Computed values

* diamond cubic Si (Fd-3m), Ge-Si pair (Ge<sub>Si</sub>–Si<sub>i</sub>), net spin 1 μB at charge +1 and 0 μB at charge 0, in a metastable form at charge 0: DFT-HSE06 (remark: one charge is never the lowest (negative U); it has rearranged away from the named sites) generalised configuration coordinate offset ΔQ between the +1 and 0 charge states 4.98 amu^½ Å, maximum atomic displacement between charge states +1 and 0 0.85 Å
* corundum (Al<sub>2</sub>O<sub>3</sub>), Ga-H pair (Ga<sub>Al</sub>–H<sub>i</sub>), net spin 0 μB at charge +1 and 1 μB at charge 0, in a metastable form at charge +1: HISS (remark: one charge is never the lowest (negative U)) generalised configuration coordinate offset ΔQ between the +1 and 0 charge states 2.20 amu^½ Å, maximum atomic displacement between charge states +1 and 0 1.03 Å
* rutile SnO<sub>2</sub>, substitutional Al impurity at the Sn site (AlSn), net spin 2 μB at charge +1 and 1 μB at charge 0: DD-r2SCAN generalised configuration coordinate offset ΔQ between the +1 and 0 charge states 3.22 amu^½ Å, maximum atomic displacement between charge states +1 and 0 0.19 Å
* an O dangling bond (backed by two Hf) near the interface of amorphous HfO2 on monolayer WSe2, 1.6 Å into the amorphous HfO2 from interface 1: HSE06+D3(BJ) (remark: one site in one model; one charge is only metastable; this method missed its lab check; includes rebonding) mass-weighted structural difference between the equilibrium geometries in charge states 0 and -1 7.9 amu^½ Å
* α-quartz SiO2 (P3221), Zr on Si's site next to a vacancy of Si, net spin 1 μB at charge +1 and 0 μB at charge 0: DFT-r2SCAN generalised configuration coordinate offset ΔQ between the +1 and 0 charge states 4.06 amu^½ Å, maximum atomic displacement between charge states +1 and 0 0.26 Å
* h-BN, B-on-N antisite (BN), net spin 0 μB at charge 0 and 1 μB at charge -1: DFT-HSE06 generalised configuration coordinate offset ΔQ between the 0 and -1 charge states 1.05 amu^½ Å, maximum atomic displacement between charge states 0 and -1 0.17 Å
* interstitial O atom in the vicinity of the a-Al<sub>2</sub>O<sub>3</sub>/a-In<sub>3</sub>GaZn<sub>2</sub>O<sub>8</sub> interface, 2.5 Å into the amorphous In3GaZn2O8 from interface 2, bonded to 1 Ga + 2 In + 1 Zn at charge +1, bonded to 3 In + 1 Zn at charge -2: DFT-HSE06 (remark: one site in one model; the glass itself may hold the carrier; this method missed its lab check; includes rebonding) mass-weighted structural difference between the equilibrium geometries in charge states 0 and -2 20.3 amu^½ Å
* wurtzite GaN (P6<sub>3</sub>mc), Ca-Cd pair (CaGa–CdGa), net spin 1 μB at charge +1 and 0 μB at charge 0: HISS (remark: the spin is unsure; may be a broken-symmetry spin state) generalised configuration coordinate offset ΔQ between the +1 and 0 charge states 1.75 amu^½ Å, maximum atomic displacement between charge states +1 and 0 0.09 Å
* 4H-SiC, P-P pair (PC–PSi), on the hexagonal site of C and the quasi-cubic site of Si, net spin 1 μB at charge +1 and 0 μB at charge 0: DFT-r2SCAN (remark: one charge is never the lowest (negative U)) generalised configuration coordinate offset ΔQ between the +1 and 0 charge states 1.56 amu^½ Å, maximum atomic displacement between charge states +1 and 0 0.25 Å
* beta-Ga<sub>2</sub>O<sub>3</sub>, F-vacancy pair (FO–VGa), on the Ga site with 4 O neighbours at a mean 1.84 Å and the O site with 3 Ga neighbours at a mean 1.91 Å, net spin 3 μB at charge +1 and 2 μB at charge 0, in a metastable form at charge 0: DFT-r2SCAN (remark: the spin is unsure) generalised configuration coordinate offset ΔQ between the +1 and 0 charge states 2.21 amu^½ Å, maximum atomic displacement between charge states +1 and 0 0.13 Å
* InGaZnO4 (P2/m), Al on Ga's site next to interstitial F, with its cations ordered, net spin 3 μB at charge +2 and 2 μB at charge +1: DFT-r2SCAN (remark: the same atoms are lower as another defect; one charge would lose its carrier to a band; depends on the cell's size) generalised configuration coordinate offset ΔQ between the +2 and +1 charge states 0.82 amu^½ Å, maximum atomic displacement between charge states +2 and +1 0.06 Å
* wurtzite AlN, substitutional P impurity at the Al site (PAl), net spin 1 μB at charge -3 and 0 μB at charge -4: HISS (remark: one charge is never the lowest (negative U); an unsure charge correction) generalised configuration coordinate offset ΔQ between the -3 and -4 charge states 1.48 amu^½ Å, maximum atomic displacement between charge states -3 and -4 0.21 Å
* tetragonal SrTiO<sub>3</sub> (I4/mcm), substitutional Au impurity at the Ti site (AuTi), net spin 1 μB at charge 0 and 0 μB at charge -1: DFT-r2SCAN (remark: one charge is never the lowest (negative U); depends on the cell's size; may include a distortion of the host itself) generalised configuration coordinate offset ΔQ between the 0 and -1 charge states 4.24 amu^½ Å, maximum atomic displacement between charge states 0 and -1 0.38 Å
* diamond (C), Ag substitutional (AgC), net spin 2 μB at charge -1 and 1 μB at charge -2: DFT-HSE06 (remark: the spin is unsure) generalised configuration coordinate offset ΔQ between the -1 and -2 charge states 0.84 amu^½ Å, maximum atomic displacement between charge states -1 and -2 0.06 Å
* ferroelectric orthorhombic HfO<sub>2</sub>, substitutional Mg impurity at the Hf site (MgHf), net spin 1 μB at charge -1 and 0 μB at charge -2: HISS (remark: one charge is never the lowest (negative U)) generalised configuration coordinate offset ΔQ between the -1 and -2 charge states 3.21 amu^½ Å, maximum atomic displacement between charge states -1 and -2 0.18 Å
* rutile TiO<sub>2</sub> (P4<sub>2</sub>/mnm), substitutional Ir impurity at the Ti site (IrTi), net spin 1 μB at charge 0 and 0 μB at charge -1: DFT-HSE06 (remark: depends on the cell's size) generalised configuration coordinate offset ΔQ between the 0 and -1 charge states 2.48 amu^½ Å, maximum atomic displacement between charge states 0 and -1 0.12 Å
* interstitial O near the interface of SiO<sub>2</sub> on Si<sub>0.75</sub>Ge<sub>0.25</sub>(001) strained to Si, 1.9 Å into the amorphous SiO2 from interface 1, bonded to 1 Ge + 2 Si at charge +1, bonded to 2 Si at charge -2: DFT-HSE06 (remark: one site in one model; one charge is only metastable; not converged with the cell's size; this method missed its lab check; includes rebonding) mass-weighted structural difference between the equilibrium geometries in charge states 0 and -2 13.2 amu^½ Å
* wurtzite BeO (P6<sub>3</sub>mc), substitutional F impurity at the O site (FO), net spin 1 μB at charge 0 and 0 μB at charge -1: HISS (remark: one charge is never the lowest (negative U)) generalised configuration coordinate offset ΔQ between the 0 and -1 charge states 3.18 amu^½ Å, maximum atomic displacement between charge states 0 and -1 0.54 Å
* near-interface O interstitial in the o-Hf<sub>0.5</sub>Zr<sub>0.5</sub>O<sub>2</sub>(100)/a-SiO<sub>2</sub> stack, 1.3 Å into the amorphous SiO2 from interface 1, bonded to 1 O + 1 Si at charge 0, bonded to 1 Hf + 1 Si at charge -2: DFT-HSE06 (remark: one site in one model; this method missed its lab check; includes rebonding) mass-weighted structural difference between the equilibrium geometries in charge states 0 and -2 15.7 amu^½ Å
* β-Si<sub>3</sub>N<sub>4</sub>, Mg-Ti pair (MgSi–TiSi), net spin 1 μB at charge -1 and 0 μB at charge -2: DFT-r2SCAN generalised configuration coordinate offset ΔQ between the -1 and -2 charge states 0.95 amu^½ Å, maximum atomic displacement between charge states -1 and -2 0.09 Å
* Hf1 O4 Zr1 (Pc), vacancy-H pair (V<sub>O</sub>–H<sub>i</sub>), on the O site with 1 Hf + 2 Zr neighbours at a mean 2.11 Å, net spin 0 μB at charge -1 and 1 μB at charge -2, in a metastable form at charge -1: DD-r2SCAN generalised configuration coordinate offset ΔQ between the -1 and -2 charge states 3.20 amu^½ Å, maximum atomic displacement between charge states -1 and -2 0.24 Å
* zinc blende GaAs, N-H pair (N<sub>As</sub>–H<sub>i</sub>), net spin 1 μB at charge 0 and 0 μB at charge -1, in a metastable form at charge -1: DFT-HSE06 generalised configuration coordinate offset ΔQ between the 0 and -1 charge states 3.29 amu^½ Å, maximum atomic displacement between charge states 0 and -1 0.33 Å
* rutile GeO<sub>2</sub> (P4<sub>2</sub>/mnm), substitutional N impurity at the O site (NO), net spin 1 μB at charge +2 and 0 μB at charge +1, in a metastable form at charge +2: HISS (remark: one charge is never the lowest (negative U)) generalised configuration coordinate offset ΔQ between the +2 and +1 charge states 3.35 amu^½ Å, maximum atomic displacement between charge states +2 and +1 0.41 Å
* m-ZrO<sub>2</sub>, substitutional La impurity at the Zr site (LaZr), net spin 3 μB at charge +2 and 2 μB at charge +1: DD-r2SCAN (remark: the same atoms are lower as another defect) generalised configuration coordinate offset ΔQ between the +2 and +1 charge states 2.75 amu^½ Å, maximum atomic displacement between charge states +2 and +1 0.16 Å